monoclinic tungsten molybdenum silicide (W2MoSi6) (C2/m, monoclinic), (100) face, d_slab = 7.8 Å | RPBE | DOS within ~0.2 eV of EF: 0.509 states/eV per atom
β-silicon nitride (P63/m, hexagonal), (0001) face, d_slab = 5.8 Å | LDA | ionization potential: 6.47 eV
HgTe (F-43m), Se substituting for Te, 1 in 16 | rev-vdW-DF2 | computed E_LUMO − E_HOMO: 0.000 eV
Ni12Al2BiSb (Fmm2) | SCAN | computed E_gap: 0.00 eV